DFT results

| Crystal | Space group | System | observed | Theory | Remark | Result |
|---|---|---|---|---|---|---|
| ordered NiSi0.25Ge0.75 | No. 6 | - | - | PBE | - | volume 13.5 Å³/atom |
| Ba2PbAs2 | No. 36 | - | - | PBEsol | doubtful: the gap is so narrow that the bands may be inverted | hole mass (harmonic mean over directions) 0.243 m_e |
| Fe5Co3Ni2 | No. 65 | - | - | LDA | - | net magnetic moment 1.95 μB/atom |
| ordered YTa0.5Nb0.5O4 | No. 5 | +3% strain along the [010] axis, no transverse cell relaxation | - | PBE | - | theoretical band gap 3.71 eV |
| pentlandite Co9S8 | - | -3% strain along the [001] axis, no transverse cell relaxation | - | PBEsol | - | density of states within about 0.4 eV of the Fermi level 0.375 states/eV per atom; energy relative to the unstrained cell 11.34 meV/atom; uniaxial stress, positive in tension -9.396 GPa |
| ScTaGa2As2 | No. 22 | - | - | SevenNet-l3i5 (machine-learned potential) | - | volume 17.9 Å³/atom |
| TiSi2 | No. 225 | - | TiSi2 (orthorhombic, Fddd): density = 3.9 g/cm³ | LDA | - | density 3.486 g/cm³; mean distance to the nearest neighbour 2.525 Å; lattice constant a 5.831 Å; mean distance from the Ti site to its 8 nearest neighbours 2.525 Å |
| Sr2MgPb2O7 | No. 113 | - | - | SevenNet-0 (machine-learned potential) | without LO-TO splitting | highest zone-center phonon frequency 599 cm-1 |